crystal & symmetry & functional & net magnetic moment [μB/atom] \\
\hline
Sc8GeTe3 & #6 & r²SCAN & 0.00 \\